We ran r2SCAN on stannum indium sulfide in R3m (remark: signs depend on the cell's orientation) and found that its SHG tensor component d33 is -43.2 pm/V, its SHG tensor component d22 is -18.2 pm/V and its SHG tensor component d31 is 14.2 pm/V.
We ran r2SCAN on Bi14MoO24 in P1 (remark: signs depend on the cell's orientation) and found that its SHG tensor component d13 is 0.52 pm/V, its SHG tensor component d11 is -0.42 pm/V, its SHG tensor component d23 is -0.10 pm/V and its SHG tensor component d14 is -0.07 pm/V.
We ran r2SCAN on InNb3(PO4)6 in R3 (remark: signs depend on the cell's orientation) and found that its SHG tensor component d33 is -2.18 pm/V, its SHG tensor component d11 is -1.46 pm/V, its SHG tensor component d22 is 1.03 pm/V and its SHG tensor component d31 is 0.73 pm/V.
We ran r2SCAN on Ba(AsF6)2 in P1 (remark: signs depend on the cell's orientation) and found that its SHG tensor component d22 is 0.40 pm/V, its SHG tensor component d16 is -0.27 pm/V, its SHG tensor component d14 is -0.15 pm/V, its SHG tensor component d23 is -0.02 pm/V, its SHG tensor component d33 is -0.02 pm/V and its SHG tensor component d32 is -0.01 pm/V.
We ran r2SCAN on Tl4SiS4 in Cc (remark: signs depend on the cell's orientation) and found that its SHG tensor component d11 is 17.4 pm/V, its SHG tensor component d32 is 11.7 pm/V, its SHG tensor component d31 is 5.22 pm/V, its SHG tensor component d33 is -3.11 pm/V, its SHG tensor component d13 is 1.79 pm/V and its SHG tensor component d12 is 0.40 pm/V.
We ran r2SCAN on Cu2SiSe2S in Cmc21 (remark: signs depend on the cell's orientation) and found that its SHG tensor component d31 is -29.7 pm/V, its SHG tensor component d32 is -21.9 pm/V and its SHG tensor component d33 is 21.0 pm/V.
We ran r2SCAN on InGaS3 in Cmc21 (remark: signs depend on the cell's orientation) and found that its SHG tensor component d32 is 6.32 pm/V, its SHG tensor component d33 is -5.24 pm/V and its SHG tensor component d31 is 4.90 pm/V.
We ran r2SCAN on Mg2InNbN4 in Pmn21 (remark: signs depend on the cell's orientation) and found that its SHG tensor component d31 is 7.30 pm/V, its SHG tensor component d32 is 5.23 pm/V and its SHG tensor component d33 is -4.71 pm/V.
We ran r2SCAN on Y3InO6 in Cmc21 (remark: signs depend on the cell's orientation) and found that its SHG tensor component d33 is -1.01 pm/V, its SHG tensor component d32 is -0.92 pm/V and its SHG tensor component d31 is 0.18 pm/V.
When Sr4SnS5 in I4 is calculated with r2SCAN (remark: signs depend on the cell's orientation), the SHG tensor component d33 is 11.7 pm/V and the SHG tensor component d31 is 3.80 pm/V.
When BaAl2GeS6 in P1 is calculated with r2SCAN (remark: signs depend on the cell's orientation), the SHG tensor component d11 is -10.3 pm/V, the SHG tensor component d23 is 7.52 pm/V, the SHG tensor component d22 is -7.36 pm/V, the SHG tensor component d12 is 5.48 pm/V, the SHG tensor component d16 is -4.85 pm/V and the SHG tensor component d31 is 4.20 pm/V.
We ran r2SCAN on AgMg2GaS4 in I-42m (remark: signs depend on the cell's orientation) and found that its SHG tensor component d14 is -3.80 pm/V.
We ran r2SCAN on α-lead orthovanadate (remark: signs depend on the cell's orientation) and found that its SHG tensor component d16 is 4.42 pm/V, its SHG tensor component d22 is -4.06 pm/V, its SHG tensor component d14 is -1.69 pm/V and its SHG tensor component d23 is -0.30 pm/V.
We ran r2SCAN on BaSr2CaSb2O in I4mm (remark: signs depend on the cell's orientation) and found that its SHG tensor component d33 is -16.8 pm/V and its SHG tensor component d31 is 11.7 pm/V.
When CsMgAsO4·6H2O in F-43m is calculated with r2SCAN (remark: signs depend on the cell's orientation), the SHG tensor component d14 is 0.87 pm/V.
We ran r2SCAN on Zn4B6O12S in I-43m (remark: signs depend on the cell's orientation) and found that its SHG tensor component d14 is 0.82 pm/V.